Calculated properties

transition-state theory on r²SCAN+rVV10 (no better than guessing on published processes) run on pristine TiN(100) compared to amorphous Si3N4 bearing NH2 (4.3 nm⁻²) and NH (4.3 nm⁻²), initial uptake of bis(ethylcyclopentadienyl)ruthenium after the inhibitor hexamethyldisilazane (100 Pa; a full layer wherever it stays), under 10 Pa of precursor (remark: this method missed its lab check on sticking probabilities; first steps on ideal surfaces, not a film's selectivity; one patch of a glass that a learned potential made; the slab has a lower form; this approach missed its lab check on selectivity; uptake on Si3N4 is rough; uptake on TiN(100) is rough) finished: log₁₀ of the uptake-rate ratio of TiN(100) to Si3N4 at 150 °C = 4.4, log₁₀ of the uptake-rate ratio of TiN(100) to Si3N4 at 250 °C = 3.7, log₁₀ of the uptake-rate ratio of TiN(100) to Si3N4 at 350 °C = 3.2